First-principles data

## YPd2Zn4 [#136], (100) slab, 11.0 Å film
r²SCAN results
DOS near EF (about ±0.2 eV): 0.447 states/eV per atom

## La3B2N4 [#71], (100) slab, 5.4 Å film
N12 results
remark: doubtful: the cells may differ in a second way, such as a distortion that only some of them made, so their differences needn't come from the stated change
DOS near EF (about ±0.2 eV): 0.409 states/eV per atom